DFT results

Q: What does rev-vdW-DF2 give for a Si dopant on a Sn site (Si_{Sn}) (next to 4 Ge) in ordered Sn0.5Ge0.5 (space group R-3m, no. 166) (1/16 substitution)?
A: The electronic density of states near the Fermi level (within about 0.4 eV) is 0.144 states/eV per atom.

Task: estimate the DFT (r2SCAN) result for Au substituting for Co (next to 4 Al, 4 Co and 4 Ta) in TaNbCo3Al3 (space group P4mm) (1 in 12).
Answer: substitution energy -0.1 eV